First-principles data

Within TM, Sn6Cu4AuCo (P-3m1) (P = 20 GPa) is found to have a calculated band-gap energy of 0.00 eV.

AlGa7Se5S3 (P3m1) ((0001) in-plane biaxial strain of +2.25%) was studied in PBE0, where its calculated band-gap energy equals 2.32 eV.

Within DFT (PBEsol), Mn2PdCu3Fe6 (P4/mmm) (remark: doubtful) is found to have a calculated band-gap energy of 0.00 eV.

Measurements on Si0.5Ge0.5 (alloy, amorphous) find an optical gap of 1.43 eV (film, hydrogenated a-Si,Ge:H, about 50 at.% Ge, magnetron sputtered, Tauc plot). SiGe (P-4m2) ((100) in-plane biaxial strain of +1%) was studied in GFN1-xTB (tight binding) (remark: doubtful: the gap is so narrow that the bands may be crossed or inverted), where its calculated band-gap energy equals 0.07 eV.

Within SCAN, RbCuWO4 (I-4) is found to have a calculated band-gap energy of 1.76 eV.

Within DFT (PBEsol), D019 Co3W (P63/mmc) (opposite spins on successive (0001) layers) is found to have a calculated band-gap energy of 0.00 eV.

GaHg5Mn2 (Pbam) was studied in HSE06 hybrid DFT (remark: not the ground state), where its calculated band-gap energy equals 0.00 eV.

RhIrMn3Se8 (Cm) was studied in DFT (PBEsol) (remark: not the ground state), where its calculated band-gap energy equals 0.00 eV.

Within r2SCAN+D4, C14H4S12 (P-1) (ε_[010] = +2%, uniaxial) is found to have a calculated band-gap energy of 1.34 eV.

ScLuNa2Te4 (P2/m) was studied in r2SCAN meta-GGA, where its calculated band-gap energy equals 1.20 eV.

SiBr3 (R-3) was studied in DD-r2SCANH, where its calculated band-gap energy equals 6.97 eV.

Within HSE06 hybrid DFT, V2NaS2O (P4/mmm) is found to have a calculated band-gap energy of 0.00 eV.

Within MS1, MnTiTe4 (C2/m) is found to have a calculated band-gap energy of 0.00 eV.

Within HSE06 hybrid DFT, PdV2Ta6 (Immm) (uniaxially strained by +1.5% along [010], zero transverse strain) is found to have a calculated band-gap energy of 0.00 eV.

Within r2SCAN meta-GGA, In2AgCuNi2 (Amm2) is found to have a calculated band-gap energy of 0.00 eV.

Within MS2, VNi2Ga (P4/mmm) is found to have a calculated band-gap energy of 0.00 eV.